{"compound": "silicon carbide (SiC)", "space_group": "P-6m2", "method": "PW91", "remark": "doubtful: it includes the strain energy of another functional's geometry", "relative total energy (R3m phase taken as zero) [meV atom⁻¹]": 1345}